Simulation summary

Within rev-vdW-DF2, the band of the symmetric Si-Cl stretch of Cl bonded to Si (one mode per cell) at the reacting site after the step O-H* + SiCl4 → O-SiCl3* + HCl on amorphous SiO2 with 4.1 OH per nm² (1.5 nm² cell) (remark: one small patch, and a learned potential made the glass; the product may have lower forms) is found to have a mean length of the stretching bonds of 2.044 Å. Within HISS, a Ga dangling bond with three N back-bonds plus an added Cl atom near the interface between SiO2 and the polar faces of Al0.25Ga0.75N (0.6 Å inside Al0.25Ga0.75N from interface 1, where its (0001) metal face meets SiO2) (remark: one site in one model; one charge is only metastable; a lower structure may be missing; the passivant also bonds to other atoms; the passivant doesn't stay bonded at the defect; the defect moves or rebonds away from this site; a nearby site is lower; a lower state of another sort isn't counted; the same calculation in HSE06 missed its lab check) is found to have a transition level above valence band of Al0.25Ga0.75N (0/-1) of 4.82 eV and a transition level above valence band of Al0.25Ga0.75N (0/-2) of 4.66 eV. Within r²SCAN, substitutional Ag (Ag_Ta) in tetragonal Ta (space group P4_2/mnm) (lowest-energy inequivalent site) is found to have a Bader charge of Ag of -1.25 e, a magnetic moment of Ag of 0 μB, a relaxation volume of -2.9 Å³ and a shortest Ag-Ta distance of 2.71 Å. Within HSE, a Fe–Si defect pair (Fe_Ga–Si_Ga) in β-Ga2O3 (charge +1, spin 5/2, on the Ga site with 4 O at a mean 1.84 Å and the Ga site with 6 O at a mean 2.00 Å, about Cs symmetry, nucleus: Ga with 4 O at 1.83 to 1.87 Å, 3.34 Å from the atom with the most spin, mean of 2 alike) is found to have a quadrupole coupling eQVzz/h of ⁶⁹Ga of 15.1 MHz, a field-gradient asymmetry η of 0.83, a net spin on the atom (in its Voronoi cell) of 0.005 electrons, a net s spin on the atom (in its PAW sphere) of 0.001 electrons, a net p spin on the atom (in its PAW sphere) of 0.003 electrons and a net d spin on the atom (in its PAW sphere) of 0.002 electrons. Within RPBE, Ta substituting for Al at the Σ3 (112)[1-10] symmetric tilt grain boundary in CsCl-type IrAl (one solute atom per 0.88 nm²) (remark: not checked against measurements) is found to have a Rice-Wang change in the work of separation per solute atom (negative if embrittling) (solute at its most stable site on either fracture surface) of -0.66 eV. The reaction 1/2 H2(g) → H(surface) on monolayer MoS2 with 1.4 × 10¹⁴ cm⁻² of adsorbed hydrogen (surface area of 1.40 nm² per cell) was studied in HSE06//r2SCAN+rVV10 (remark: not checked against measurements), where its mean reaction energy (from zero up to this coverage) equals 1.34 eV. the reaction SiHI3* → SiHI2* + I* on Ni-terminated δ-Ni2Si(100) (axes b < a < c) precovered with 2.9 PF3 per nm² (1.05 nm² cell) was studied in RPBE//rev-vdW-DF2 (remark: not checked against measurements; the layer rearranges into a higher form than its reference, and a lower one may exist; an adsorbate has partly split; an adsorbed state may be short-lived), where its reaction energy (each species adsorbed separately) equals -0.92 eV. SiH(CH3)3(a) → SiH(CH3)2(a) + CH3(a) on chlorine-precovered iridium (111) at 7.8 Cl nm⁻² (in-plane cell area 1.03 nm²) was studied in r2SCAN+rVV10//rev-vdW-DF2 (remark: the same calculation in rev-vdW-DF2 missed its lab check on clean surfaces' barriers; the saddle has no imaginary mode on a rigid slab; the layer rearranges into a higher form than its reference, and a lower one may exist; the search may have missed a lower arrangement of the layer; the saddle is mainly another motion than the bond's breaking), where its activation barrier from the adsorbed reactant equals 2.77 eV, its energy of the transition state relative to the gas-phase reactant equals 2.41 eV and its energy of the transition state less that on the clean surface, both relative to the gas equals 1.96 eV. the bond-breaking step that turns adsorbed N(CH3)2 into adsorbed CH3NCH2 plus hydrogen adatom on Si/Ti-terminated Ti5Si3(0001) was studied in harmonic transition-state theory on rev-vdW-DF2 (remark: this method missed its lab check on barriers; the program warned about an electronic state; the saddle has no imaginary mode on a rigid slab; the saddle is mainly another motion than the bond's breaking), where its log10 of the forward rate constant in s⁻¹ (200 °C) equals 5.8, its log10 of the forward rate constant in s⁻¹ (300 °C) equals 7.1, its log10 of the forward rate constant in s⁻¹ (400 °C) equals 7.9 and its log10 of the backward rate constant in s⁻¹ (300 °C, per site at unit coverages) equals -5.2. Within HSE, a Ga-for-Si substitution paired with a vanadium-for-Si substitution in 4H-SiC (space group P6_3mc) (hk configuration on Si sites, total magnetic moment 0 μ_B for q = 0 and 1 μ_B for q = -1) (remark: such barriers missed their lab check, and real ones can be far lower) is found to have a classical capture barrier from the configuration-coordinate curves (electron capture at charge 0) of 1.09 eV, a Marcus capture barrier (electron capture at charge 0) of 1.07 eV, a classical capture barrier from the configuration-coordinate curves (hole capture at charge -1) of 1.12 eV and a Marcus capture barrier (hole capture at charge -1) of 0.99 eV. hexagonal tungsten carbide WC (space group P-6m2) (structure type WC, shear plane (10-11), shear direction [-12-10], other σ_ij = 0) was studied in r²SCAN, where its strain energy (at 19.7% shear strain) equals 296.8 meV/atom, its strain energy (at 21% shear strain) equals 327.9 meV/atom, its strain energy (at 22.8% shear strain) equals 368.6 meV/atom and its strain energy (at 24.5% shear strain) equals 407.0 meV/atom. Within r2SCAN+rVV10//rev-vdW-DF2, COOH* on Rh(211) with C5H5 preadsorbed at 1.7 nm⁻² (in-plane cell area 1.78 nm²) (remark: the same calculation in rev-vdW-DF2 missed its lab check on clean surfaces; the search may have missed a lower arrangement of the layer; the slab's lower magnetic state isn't used; the clean surface's cell may differ in width) is found to have a change in adsorption energy from the clean surface (positive if weaker) of -0.10 eV.